Simulation summary

crystal	case	functional	remark	intrinsic coercive field for forward switching, from the steepest slope of the energy path [MV/cm]	intrinsic switching field from the maximum slope of the energy path, backward [MV/cm]
Hf0.5Zr0.5O2 (polar orthorhombic, No. 29) doped with La on 6.25% of cation sites and Cl on 3.12% of anion sites	stress-free, one quasi-random Hf15Zr15La2O62Cl2 cell, uniform polarization reversal through the tetragonal structure	r2SCAN+rVV10	this method missed its lab check; the tetragonal structure is distorted; real films switch at far lower fields	16.3	12.6
Hf0.5Zr0.5O2 (polar orthorhombic Pca2₁) doped with Cr on 12.5% of the cation sublattice and charge-balanced by vacancies on 3.12% of O sites	stress-free, one quasi-random Hf14Zr14Cr4O62 cell, uniform polarization reversal with oxygen crossing the cation planes, through Pbcm	GGA-PBEsol	the same calculation in r2SCAN+rVV10 missed its lab check; real films switch at far lower fields	18.4	20.9
Hf0.5Zr0.5O2 (polar orthorhombic Pca2₁) doped with Sc on 12.5% of the cation sublattice and charge-balanced by vacancies on 3.12% of O sites	(111) film at 0% biaxial strain, one quasi-random Hf14Zr14Sc4O62 cell, uniform polarization reversal through the tetragonal structure	LDA	the same calculation in r2SCAN+rVV10 missed its lab check; real films switch at far lower fields	6.6	5.0
Ca and Ti co-doped wurtzite Al0.67Sc0.33N (2.08% and 2.08% of cation sites, respectively)	stress-free, one quasi-random Al30Sc16TiCaN48 cell, uniform polarization reversal through the layered hexagonal structure	r2SCAN+rVV10	this method missed its lab check; real films switch at far lower fields	11.5	11.0